Computed values

compound, system, functional, remark, result
S substituting for Ni at the Σ3 (111)[1-10] symmetric tilt grain boundary in fluorite NiSi2, one solute atom per 0.88 nm², RPBE, not checked against measurements; the solute relaxes over 1 Å off that site, "lowest segregation energy, referenced to a substitutional site in bulk NiSi2 (negative values favour segregation) -2.18 eV"
Cl substituting for Ni at the metastable form of the coincidence interface of Si-terminated NiSi2(111) with N-terminated TiN(111), "on the most strongly compressed Ni site, 0.88 nm²/solute, 7:12 matched surface cells, rotated 10.9°, TiN strained by -2.8%/-2.8%", r2SCAN meta-GGA, "not checked against measurements; an idealized interface, with no sites tried inside the TiN; the clean interface may be only metastable; the solute relaxes over 1 Å off that site", "solute segregation energy, referenced to a substitutional site in bulk NiSi2 (negative values favour segregation) -3.16 eV"